When the etch step (*Ge)SiHF2 → *GeF + SiHF(g) (SiHF leaving) on Ge(111) with a monolayer of H (one on each outermost Ge atom) (1.25 nm² slab model) is calculated with r²SCAN+rVV10, the zero-point correction to the reaction energy to the separated products is -0.14 eV.